DFT results

Formula	Symmetry	Case	experiment	Functional	Result
I3Rb5Sn2	C2, no. 5	-	-	r²SCAN+rVV10	ρ_calc 3.59 g/cm3; energy relative to competing phases 39 meV atom⁻¹; cohesive energy 2.69 eV/atom
FLi3Mn2P2	I4mm, no. 107	-	-	r²SCAN	ρ_calc 3.10 g/cm3; cohesive energy 3.67 eV/atom
CuF4Li2	Cmce, no. 64	-	-	r²SCAN	ρ_calc 3.41 g/cm3; cohesive energy 4.06 eV/atom
NO5RbRu3	P2_1/m, no. 11	-	-	r²SCAN+rVV10	ρ_calc 5.39 g/cm3; energy relative to competing phases 132 meV atom⁻¹; cohesive energy 4.97 eV/atom
BaN4P2	F-43m, no. 216	-	-	r²SCAN	ρ_calc 4.21 g/cm3; cohesive energy 4.87 eV/atom
GeMnNiRh	F-43m, no. 216	-	-	r²SCAN	ρ_calc 9.21 g/cm3; energy relative to competing phases 67 meV atom⁻¹; cohesive energy 4.68 eV/atom; total density of states (TDOS) at E_F 0.85 per eV per atom
CPtTi2	P6_3/mmc, no. 194	-	-	r²SCAN	ρ_calc 9.62 g/cm3; energy relative to competing phases 86 meV atom⁻¹; cohesive energy 6.57 eV/atom; total density of states (TDOS) at E_F 0.81 per eV per atom
ferroelectric orthorhombic HfO2	-	spin-unpolarized	HfO2 (phase not stated): density = 10.108 g/cm³ (X-ray diffraction), cohesive energy = 7.815 eV per atom (heats of formation)	r²SCAN	ρ_calc 10.47 g/cm3; cohesive energy 7.80 eV/atom
LiMnF3	P6322	-	-	r²SCAN+U	ρ_calc 3.64 g/cm3; energy relative to competing phases 19 meV atom⁻¹
OTa	Pm-3m, no. 221	-	-	r²SCAN	ρ_calc 13.17 g/cm3; energy relative to competing phases 22 meV atom⁻¹; cohesive energy 7.56 eV/atom; total density of states (TDOS) at E_F 0.27 per eV per atom
BiSm3	I-4, no. 82	-	-	r²SCAN	ρ_calc 8.34 g/cm3; total density of states (TDOS) at E_F 0.68 per eV per atom
CoNa2O3	Fddd, no. 70	-	-	r²SCAN+U	ρ_calc 4.27 g/cm3; energy relative to competing phases 51 meV atom⁻¹